PtGaGe [F-43m], on the lattice of CoGaGe / LDA / electronic density of states near the Fermi level (within about 0.2 eV): 0.283 states/eV per atom / average vF: 10.20 10⁵ m/s
HfZrSe2Te2 [#10], lattice parameters set to ZrTiSe2Te2 values / rev-vdW-DF2 / electronic density of states near the Fermi level (within about 0.2 eV): 0.221 states/eV per atom
hcp Ag [#194], [11-20]–[0001] shear strain: +2.25% / SCC-DFTB (tight binding) / electronic density of states near the Fermi level (within about 0.2 eV): 0.344 states/eV per atom / average vF: 11.39 10⁵ m/s / strain energy: 0.116 meV per atom / σ_shear: 0.224 GPa
PtSnTiSe6 [#156], (0001)-plane biaxial strain: +3.6% / r2SCAN+D3(BJ) / electronic density of states near the Fermi level (within about 0.2 eV): 0.239 states/eV per atom / strain energy: 26.16 meV per atom / average in-plane stress (σxx + σyy)/2 (tensile > 0): 4.815 GPa
ScTiMo4 [F-43m] / SCAN / electronic density of states near the Fermi level (within about 0.2 eV): 0.757 states/eV per atom
Ir3V [#221] / r2SCAN+rVV10 / electronic density of states near the Fermi level (within about 0.2 eV): 0.480 states/eV per atom / average vF: 5.232 10⁵ m/s / direction-averaged Drude plasma frequency: 5.622 eV / direction-averaged resistivity scaling figure of merit (ρ0λ): 10.69 10⁻¹⁶ Ω m²
Al3Ni5 [#65], (010) plane strained biaxially by +3%, remaining dimensions unchanged / GGA-PBEsol / electronic density of states near the Fermi level (within about 0.2 eV): 0.504 states/eV per atom / strain energy: 24.22 meV per atom / average in-plane stress (σxx + σyy)/2 (tensile > 0): 10.57 GPa
Mn3CoFe2 [#10] / r²SCAN (remark: not the ground state; doubtful) / electronic density of states near the Fermi level (within about 0.2 eV): 1.373 states/eV per atom
AlGa2AuBa [#119] / HSE / electronic density of states near the Fermi level (within about 0.2 eV): 0.352 states/eV per atom
L12 Ru3Nb, (111) plane strained biaxially by -2.4%, remaining dimensions unchanged / rMS-RPBEl / electronic density of states near the Fermi level (within about 0.2 eV): 0.980 states/eV per atom / average vF: 5.331 10⁵ m/s / strain energy: 41.12 meV per atom / average in-plane stress (σxx + σyy)/2 (tensile > 0): -19.68 GPa
ZnCuPt2 [#139] / GGA-PBEsol / electronic density of states near the Fermi level (within about 0.2 eV): 0.366 states/eV per atom / average vF: 7.708 10⁵ m/s / arithmetic mean of the Voigt and Reuss shear moduli: 68.58 GPa / aggregate Young's modulus Y (VRH): 185.9 GPa / C11: 294.7 GPa / C12: 175.5 GPa
BaMg [Pm-3m] / LDA / electronic density of states near the Fermi level (within about 0.2 eV): 0.844 states/eV per atom / average vF: 4.972 10⁵ m/s
CoMnLa2Si6 [#38], (001)-plane biaxial strain: -1.5% / GGA-PBEsol / electronic density of states near the Fermi level (within about 0.2 eV): 0.428 states/eV per atom / strain energy: 5.247 meV per atom / average in-plane stress (σxx + σyy)/2 (tensile > 0): -3.416 GPa
Al2NiPtCo2 [#99] / LAK / electronic density of states near the Fermi level (within about 0.2 eV): 0.580 states/eV per atom / spin polarization near the Fermi level: -31.90 % / maximum atom-resolved spin moment: 1.766 μ_B
AlTa2C MAX phase, (11-20)-plane biaxial strain: -1% / LDA / electronic density of states near the Fermi level (within about 0.2 eV): 0.340 states/eV per atom
TaW4Ru [P-3m1] / LAK / electronic density of states near the Fermi level (within about 0.2 eV): 0.676 states/eV per atom
AlB2-type ZrB2 [#191], [11-20]–[1-100] shear strain: +2.25% / TPSS / electronic density of states near the Fermi level (within about 0.2 eV): 0.101 states/eV per atom / strain energy: 4.292 meV per atom / σ_shear: 5.962 GPa
Al4WMo [#65] / optB86b-vdW / electronic density of states near the Fermi level (within about 0.2 eV): 0.858 states/eV per atom
CaTiPd2 [P4/mmm], on the lattice of CaTiNi2 / LDA / electronic density of states near the Fermi level (within about 0.2 eV): 0.983 states/eV per atom
Pt2Sc2Mg [#71] / AM05 / electronic density of states near the Fermi level (within about 0.2 eV): 0.729 states/eV per atom
Al2Mn [#191] / r²SCAN (remark: not the ground state) / electronic density of states near the Fermi level (within about 0.2 eV): 0.529 states/eV per atom / spin polarization near the Fermi level: -22.83 % / maximum atom-resolved spin moment: 3.501 μ_B
Mo2V3TiC3 [#156] / GGA-PBEsol / electronic density of states near the Fermi level (within about 0.2 eV): 0.605 states/eV per atom
CuIr [#221] / HSE12 / electronic density of states near the Fermi level (within about 0.2 eV): 1.375 states/eV per atom / average vF: 4.095 10⁵ m/s
CdCa4Ba [#123], (001)-plane biaxial strain: +1.5% / LDA / electronic density of states near the Fermi level (within about 0.2 eV): 1.187 states/eV per atom
ZrSn2Se6 [R-3], on the lattice of TiSn2Se6 / mBEEF / electronic density of states near the Fermi level (within about 0.2 eV): 0.169 states/eV per atom
rock-salt SnP / r2SCAN+SOC / electronic density of states near the Fermi level (within about 0.2 eV): 0.308 states/eV per atom / average vF: 14.22 10⁵ m/s
AuZn3 [P63/mmc] / GGA-PBEsol / electronic density of states near the Fermi level (within about 0.2 eV): 0.223 states/eV per atom
Sn2CuNiCo [#156] / AM05 / electronic density of states near the Fermi level (within about 0.2 eV): 0.567 states/eV per atom
TiPt6Pd [P4/mmm], +1% biaxial strain in the (001) plane / mTASK / electronic density of states near the Fermi level (within about 0.2 eV): 0.828 states/eV per atom
Al5Mo3 [#65], lattice parameters set to Ta3Al5 values / BEEF-vdW / electronic density of states near the Fermi level (within about 0.2 eV): 0.826 states/eV per atom
Ga2ZnCa [#166] / r2SCAN+D3(BJ)+SOC / electronic density of states near the Fermi level (within about 0.2 eV): 0.318 states/eV per atom / average vF: 7.830 10⁵ m/s
GaPd7 [#225], lattice parameters set to Pd7Sn values / r²SCAN / electronic density of states near the Fermi level (within about 0.2 eV): 1.359 states/eV per atom